Computed values

With DFT-LDA, we obtain for NiZr2Te2 in P-3m1 an enthalpy of formation of -0.47 eV per atom. Calculations on AgPbRu2O7 in Imma with DFT (PBEsol) yield an enthalpy of formation of -0.94 eV per atom. With DFT (r2SCAN), we obtain for CuTaO3 in P-1 an enthalpy of formation of -2.21 eV per atom. Calculations on orthorhombic distrontium germanide with DFT (r2SCAN) yield an enthalpy of formation of -0.65 eV per atom. With r2SCAN+rVV10, we obtain for Cs2Cu2TiGeO6 in Cm an enthalpy of formation of -1.93 eV per atom. Calculations on RbInSb in C2/m with r2SCAN+rVV10 yield an enthalpy of formation of -0.51 eV per atom. With DFT (r2SCAN), we obtain for cubic antiperovskite Ni3CuN an enthalpy of formation of -0.02 eV per atom. With hybrid DFT (HSE06), we obtain for LiZn2InSe4 in Pmn21 an enthalpy of formation of -0.94 eV per atom. Calculations on Ba4Ni3V(P2O7)4 in P1 with r2SCAN+U yield an enthalpy of formation of -2.66 eV per atom. Calculations on Sr2CoMnSi2O10 in P-1 with DFT (r2SCAN) yield an enthalpy of formation of -2.58 eV per atom. Calculations on CsY2Au7 in R-3m with DFT (r2SCAN) yield an enthalpy of formation of -0.43 eV per atom. With r2SCAN+rVV10, we obtain for SrTiN2 in P4/nmm an enthalpy of formation of -1.67 eV per atom. With hybrid DFT (HSE06), we obtain for SrIr4In2Ge4 in I-42m an enthalpy of formation of -0.61 eV per atom. Calculations on Cd2TaF6 in P-1 with r2SCAN+rVV10 yield an enthalpy of formation of -2.70 eV per atom. Calculations on CsRbNa2ZrO4 in Ima2 with r2SCAN+rVV10 yield an enthalpy of formation of -2.25 eV per atom. Calculations on Mo5As4 in I4/m with DFT (r2SCAN) yield an enthalpy of formation of -0.32 eV per atom. With DFT (r2SCAN), we obtain for Cs3Na2Ti8O18 in C2/m an enthalpy of formation of -3.00 eV per atom. Calculations on LiTeO2Br in P21/m with r2SCAN+rVV10 yield an enthalpy of formation of -1.38 eV per atom. Calculations on Hf3TaO6 in Cmm2 with DFT (r2SCAN) yield an enthalpy of formation of -3.06 eV per atom. With DFT (r2SCAN), we obtain for NaTi7N8 in Fm-3m an enthalpy of formation of -1.75 eV per atom. With r2SCAN+rVV10, we obtain for MgZn2Be3Te6 in C2 an enthalpy of formation of -0.56 eV per atom. Calculations on Bi3Ta4SbO16 in P2/c with DFT (r2SCAN) yield an enthalpy of formation of -2.42 eV per atom. With DFT (r2SCAN), we obtain for La4ZrN5 in C2/m an enthalpy of formation of -1.60 eV per atom. With r2SCANh, we obtain for CaGa25SnAs27 in R3m an enthalpy of formation of -0.46 eV per atom.